Zr₄CuP (P4/mcc, no. 124), neutral antisite zirconium on the copper sublattice, 24-atom supercell, elemental reference states
functional: HSE06
remark: doubtful: it includes the strain energy of another functional's geometry
formation energy: 1.04 eV

HfZr₄Se₇Te₃ (P3m1, no. 156)
functional: r2SCAN+D3(BJ)-ATM
formation energy: -1.41 eV per atom

Ba2CoGe2O7 (P-421m), neutral H interstitial, 24-atom cell
functional: r2SCAN
largest shift of a host atom: 0.822 Å

Ru6TaMo5Ni4 (Fmm2)
functional: MACE-MPA-0 (machine-learned potential)
formation energy: 0.06 eV per atom

InGa₃NAs₃ (Pm, no. 6), neutral arsenic-site vacancy (next to 2 Ga and 2 In), 32-atom supercell, elemental reference states
functional: r2SCAN+rVV10
remark: doubtful: it includes the strain energy of another functional's geometry
formation energy: 1.74 eV

IrPdSi (F4̄3m, no. 216), neutral palladium-site vacancy, calculated in a cell of 48 atoms
functional: r2SCAN+D3(BJ)
density of states within about 0.4 eV of the Fermi level: 0.379 states/eV per atom

CrMoPt₆ (P6̄m2, no. 187)
functional: r2SCAN
spin polarisation near the Fermi level: 27.06 %
shear modulus (Hill average): 85.83 GPa
Young's modulus (Hill average): 231.9 GPa
Poisson's ratio (Hill average): 0.351
longitudinal speed of sound in a polycrystal: 4.537 km/s
transverse speed of sound in a polycrystal: 2.175 km/s

MgAl₂B₆, thin (101̄0)-oriented layer, film thickness ca. 14 Å, Miller–Bravais indices {11-20} in the hexagonal parent, In substitution at the outermost Al positions
functional: PBEsol
mean distance to the nearest neighbour: 1.935 Å
height between the outermost atoms: 13.32 Å
distance from a replaced site to the nearest atom of the rest of the film: 2.517 Å

RuIr3 (Pm-3m), (111) surface, 4.4 Å film
functional: TM
work function: 5.35 eV

Cr₅BSi₃ (P6₃/mcm, no. 193), niobium-on-chromium substitution (8-fold site), substituted fraction x = 1/20
functional: BEEF-vdW
density of states within about 0.4 eV of the Fermi level: 0.920 states/eV per atom
spin polarisation near the Fermi level: -3.70 %
largest spin moment on one atom: 0.704 μB

Cd₂Zn₃S₃Se₂ (R3m, no. 160), (112̄0) facet, 6.0 Å thick film
functional: PBEsol
surface energy: 0.41 J/m²

Cr₂SbTe₆ (P3̄1m, no. 162), (112̄0) facet, 14.0 Å thick film
functional: MACE-MPA-0 (machine-learned potential)
remark: not the ground state
surface energy: 0.39 J/m²